Simulation summary

compound	system	method	remark	¹⁷O NMR quadrupolar coupling parameter C_Q [MHz]
InGaZnO₄ in a low-density amorphous state at 4.75 g/cm³	O atom (bonded to 3 In and 1 Zn; to 2 In and 1 Zn without the defect; 3.44 Å from the defect) at interstitial H (charge +1; as a hydroxyl; nearest metals In at 2.6 Å, In at 2.6 Å, Ga at 2.8 Å, Zn at 3.4 Å and In at 3.5 Å)	HSE06 on r2SCAN geometries	such values missed their lab check; a learned potential made the glass; the sign means little, as η is near 1	2.57